Compound  Case  Functional  Remark  Stable charge with the Fermi level at the VBM of amorphous InGa3Zn2O8 [e]  Stable charge with the Fermi level at the CBM of amorphous InGa3Zn2O8 [e]
an O vacancy near the interface of amorphous Al2O3 on amorphous InGa3Zn2O8  5.0 Å into the amorphous InGa3Zn2O8 from interface 1, at a site bonded to 2 Ga + 2 Zn  HISS  one site in one model; shallow levels aren't counted; includes a wider rearrangement of the stack; a lower structure may be missing  2  0.00